First-principles data

## NVZr in P4/nmm, at the lattice parameters of TaVN
PBEsol results
mean distance to the nearest neighbour: 2.083 Å
mean distance from the Zr site to its 5 nearest neighbours: 2.177 Å

## Cu3Ni in P-6m2, at the lattice parameters of Ru3Ni
PBEsol results
mean distance to the nearest neighbour: 2.565 Å
mean distance from the Cu site to its 12 nearest neighbours: 2.628 Å

## TaZr2TiN4 in P4/mmm, on the lattice of HfZr2TiN4
PBEsol results
mean distance to the nearest neighbour: 2.236 Å
mean distance from the Ta site to its 6 nearest neighbours: 2.236 Å

## AgGa2Ti in P3m1, at the lattice parameters of TiAgAl2
r2SCAN results
mean distance to the nearest neighbour: 2.796 Å
mean distance from the Ga site to its 12 nearest neighbours: 2.843 Å

## Al2As3B in P3m1, under +2.4% shear between [1-100] and [0001]
PBEsol results
mean distance to the nearest neighbour: 2.265 Å
shortest distance from Al to its first shell of neighbours: 2.387 Å
longest distance from Al to its first shell of neighbours: 2.467 Å

## tin monoarsenide in I4mm, at the lattice parameters of SnP
PBEsol results
mean distance to the nearest neighbour: 2.668 Å
mean distance from the As site to its 5 nearest neighbours: 2.708 Å

## SiSn in P-6m2, under biaxial strain of +2.25% in the (0001) plane, other dimensions fixed
r2SCAN results
mean distance to the nearest neighbour: 2.516 Å
shortest distance from Sn to its first shell of neighbours: 2.647 Å
longest distance from Sn to its first shell of neighbours: 2.863 Å

## Al2GaN3 in Immm, at the lattice parameters of Sc2GaN3
PBEsol results
mean distance to the nearest neighbour: 2.165 Å
mean distance from the Al site to its 6 nearest neighbours: 2.189 Å

## zirconium boride in P6/mmm, at the lattice parameters of TiB2
PBEsol results
mean distance to the nearest neighbour: 1.948 Å
mean distance from the Zr site to its 12 nearest neighbours: 2.360 Å

## hafnium(IV) carbide in Fm-3m, at the lattice parameters of TiC
PBEsol results
mean distance to the nearest neighbour: 2.147 Å
mean distance from the Hf site to its 6 nearest neighbours: 2.147 Å

## caesium hexachloroplumbate(IV) in Fm-3m, under biaxial strain of +2.4% in the (001) plane, other dimensions fixed
PBEsol results
mean distance to the nearest neighbour: 2.806 Å
shortest distance from Cs to its first shell of neighbours: 3.730 Å
longest distance from Cs to its first shell of neighbours: 3.773 Å

## In3Sc in Pm-3m, at the lattice parameters of LaIn3
PBEsol results
mean distance to the nearest neighbour: 3.327 Å
mean distance from the Sc site to its 12 nearest neighbours: 3.327 Å

## C2CaCdO6 in R-3, at the lattice parameters of CaMgC2O6
PBEsol results
mean distance to the nearest neighbour: 1.471 Å
mean distance from the Cd site to its 6 nearest neighbours: 2.215 Å